Simulation summary

## tetragonal La₂Ni₄GeAs₃ (space group P-4m2, #115)
DFT (r2SCAN) results
E_form: -0.9 eV atom⁻¹

## monoclinic Na₂PaPuSe₄ (space group P2/m, #10)
r2SCAN+rVV10 results
E_form: -1.6 eV atom⁻¹